First-principles data

Ag-Zn-Ga compound Ag8Zn2Ga, film with its surfaces parallel to the (001) planes, about 12 Å thick (on the ordered crystal's own axes), with Au for the outermost Ag | LDA | work function Φ: 4.8 eV
TiTaCo2Al4 (space group Pmm2) | HISS+SOC | density of electronic states g(E) within roughly 0.4 eV on either side of the Fermi level: 0.219 states/eV per atom
Sr-Pt-Ag-Ga compound SrPtAgGa2 (space group P4/nmm) | GGA-PBEsol | bulk elastic modulus: 86 GPa
AlGeTe3 (space group P-31m), freestanding sheet, 2 layers | HISS | electron band mass: 0.48 m_0
cesium thallium antimonide Cs2TlSb (space group Imm2), Si substitutional on Sb (Si_Sb), 1 in 9 | GGA-PBEsol | substitution energy: 1.7 eV
yttrium neptunium antimonide YNp3Sb4 (space group Pm-3m) | PET-OMat-S (machine-learned potential) | G_VRH: 26.24 GPa | Young's modulus E in the Hill approximation: 67.99 GPa | highest phonon frequency at q = 0 for the cell used in the calculation: 155.4 1/cm | mixing energy relative to NpSb and YSb in the Fm-3m structure: 6.481 meV atom⁻¹ | VRH Poisson's ratio: 0.296
lithium calcium iodide Li2CaI4 (space group C2/m), (1 1 0) slab, 8.6 Å film | LDA (remark: doubtful: it includes the strain energy of another functional's geometry) | specific surface energy: 0.2 J/m^2
Hf2GeSb (space group R3m), Bi substitutional on Sb (Bi_Sb), 1 in 13 | r²SCAN | density of electronic states g(E) within roughly 0.4 eV on either side of the Fermi level: 0.470 states/eV per atom
Ba-Au-Ag compound Ba5AuAg4 (space group P4/mmm), neutral Ba monovacancy (V_Ba) (site 1 of 3), 40-atom cell | GGA-PBEsol | density of electronic states g(E) within roughly 0.4 eV on either side of the Fermi level: 0.761 states/eV per atom
Sc-Zr-Ga compound ScZrGa4 (space group Imm2), (0 1 0) slab, 9.8 Å film | HSE12 | work function Φ: 4.3 eV
InGa2V3C3Ge3, freestanding sheet | MS2 (remark: doubtful) | work function Φ: 4.1 eV
Ru-Al-Pb compound Ru2Al11Pb (space group P1), far pair | HSEsol+SOC (remark: doubtful: the average over energy may be far from the value at the Fermi level itself, and can even change the other way) | density of electronic states g(E) within roughly 0.4 eV on either side of the Fermi level: 0.239 states/eV per atom
Pd-Au-In compound PdAuIn4 (space group P4/mmm) | r²SCAN | density of electronic states g(E) within roughly 0.4 eV on either side of the Fermi level: 0.353 states/eV per atom
Nb-Fe-Pd compound NbFe2Pd (space group P4/mmm), neutral Nb on the Pd site (Nb_Pd), 32-atom cell, from the pure elements | GGA-PBEsol | defect formation enthalpy ΔHf: 1.5 eV
InTe (space group C2/m), Sn substituting for In (site 2 of 3), 1 in 18 | HSE06+D3(BJ) (remark: doubtful) | substitution energy: 1.0 eV
anti-CdI2-type Ti2O | LDA | density of electronic states g(E) within roughly 0.4 eV on either side of the Fermi level: 0.428 states/eV per atom